formula, space group, system, method, remark, result
SiCl2 adsorbed on the bare (111) facet of Rh, -, "coverage 1.01 per nm², reacted: split into SiCl (on Rh) and Cl (on Rh), 1 Si-Cl bond opened", rev-vdW-DF2, the same calculation in r2SCAN+rVV10 missed its lab check; other products may be lower, reactive adsorption energy from the gas (negative if exothermic) -3.98 eV
scandium silicide ScSi, #63, "(111) surface, outer planes as cut: Sc/Sc/Si/Si at depths of 0.0/0.6/0.7/2.5 Å, axes: 4.0 × 9.9 × 3.7 Å", RPBE//rev-vdW-DF2, not checked against measurements, workfunction 2.83 eV
zinc blende Al0.67Sc0.33N with Ca on 6.25% of the cation sites and compensating vacancies on 2.08% of the N sites, -, "stress-free, one quasi-random Al29Sc16Ca3N47 cell", GGA-PBEsol, not checked against measurements, E − E_wz 132.8 meV per formula unit
bixbyite In2O3, -, "Au substitutional on In, minimum-energy configuration at every charge state", DD-r²SCAN, not checked against measurements, "relaxation volume at charge +2, Fermi level at the top of the valence band -2.3 Å3; trace of the relaxation volume tensor for q = +2, E_F at the CBM 9.1 Å3; biaxial strain coefficient of the formation energy ((001) plane, tensile strain positive) in charge state +2, Fermi energy at the valence-band maximum 27 meV/%; rate of change of the formation energy with uniaxial-stress tensile strain along [110], q = +2, Fermi energy at the valence band edge, lowest value over orientations -4 meV/%; maximum strain derivative of the defect formation energy over orientations, uniaxial tension along [110], charge state +2, Fermi level at the VBM 23 meV/%"